{"formula": "Ag2BiTe3", "sg": "Cmcm", "xc": "r2SCAN+rVV10", "silver 4d occupation number per atom": 9.8, "Ag 4d-band center vs. EF (occupied states) [eV]": -4.13, "bismuth 6s occupation number per atom": 1.9, "Bi 6s-band center vs. EF (occupied states) [eV]": -11.11, "bismuth 6p occupation number per atom": 2.7, "tellurium 5s occupation number per atom": 1.9}
{"formula": "CaYRh4", "sg": "F-43m, no. 216", "xc": "r²SCAN", "yttrium 4d occupation number per atom": 2.0, "Y 4d-band center vs. EF (occupied states) [eV]": -2.33, "rhodium 4d occupation number per atom": 8.4, "Rh 4d-band center vs. EF (occupied states) [eV]": -2.35}
{"formula": "CeAuAl", "sg": "Pnma, no. 62", "xc": "r²SCAN", "cerium 5d occupation number per atom": 2.2, "Ce 5d-band center vs. EF (occupied states) [eV]": -2.38, "cerium 4f occupation number per atom": 1.2, "Ce 4f-band center vs. EF (occupied states) [eV]": -0.34, "gold 5d occupation number per atom": 9.5, "Au 5d-band center vs. EF (occupied states) [eV]": -5.22}
{"formula": "Ti5P2Te4", "sg": "R-3m, no. 166", "xc": "r2SCAN+rVV10", "tellurium 5p occupation number per atom": 4.3, "Te 5p-band center vs. EF (occupied states) [eV]": -3.55}
{"formula": "Ni6CuB2", "sg": "Immm, no. 71", "xc": "r²SCAN", "nickel 3d occupation number per atom": 8.8, "Ni 3d-band center vs. EF (occupied states) [eV]": -2.02, "copper 3d occupation number per atom": 9.7, "Cu 3d-band center vs. EF (occupied states) [eV]": -3.10, "boron 2p occupation number per atom": 2.8, "B 2p-band center vs. EF (occupied states) [eV]": -5.20}
{"formula": "Cd2TeSe", "sg": "R3m, no. 160", "xc": "r2SCAN+rVV10", "selenium 4p occupation number per atom": 5.2, "Se 4p-band center vs. VBM (occupied states) [eV]": -2.49}
{"formula": "CuPt-ordered InGaAs2", "xc": "r2SCAN+rVV10", "arsenic 4s occupation number per atom": 1.5, "As 4s-band center vs. VBM (occupied states) [eV]": -10.92, "arsenic 4p occupation number per atom": 3.7, "As 4p-band center vs. VBM (occupied states) [eV]": -2.91}
{"formula": "Mg5GeBr12", "sg": "C2/m", "xc": "r2SCAN+rVV10", "germanium 4s occupation number per atom": 2.0, "Ge 4s-band center vs. VBM (occupied states) [eV]": -5.95, "germanium 4p occupation number per atom": 1.7, "bromine 4p occupation number per atom": 5.6, "Br 4p-band center vs. VBM (occupied states) [eV]": -2.43}